Calculated properties

r2SCAN meta-GGA gives Cr2VSe4 [C2/m] a total magnetic moment per atom of 0.00 μB per atom.